Calculated properties

BaPdRuSiGe (C222, no. 21), 1 + 1 superlattice | r2SCAN | density of states within about 0.4 eV of the Fermi energy 0.343 states/eV per atom